When a Mn–Sc defect pair (Mn_Ga–Sc_Ga) in wurtzite gallium mononitride (charge +1, spin 3/2, about Cs symmetry, nucleus: Ga with 4 N at 1.93 to 2.01 Å, 3.2 Å from the atom with the most spin, mean of 2 alike) is calculated with HSE06 hybrid DFT (remark: the isotropic part lacks core polarization), the ⁶⁹Ga isotropic hyperfine coupling is 20.2 MHz and the ⁶⁹Ga anisotropic hyperfine parameter b (A∥ = a + 2b) is 0.93 MHz.